LAK on r2SCAN geometries run on a-InGaZnO4 model prepared by cooling at 270 K/ps, Zn atom (bonded to 4 O; to 5 O without the defect; 2.67 Å from the defect) at an O vacancy (charge +2; the missing O was bonded to 2 In and 2 Zn; nearest metals In at 2.2 Å, In at 2.4 Å, Zn at 2.7 Å, Zn at 2.9 Å and Zn at 3.1 Å) (remark: such values missed their lab check; a learned potential made the glass) finished: quadrupole coupling C_Q of ⁶⁷Zn = -14.2 MHz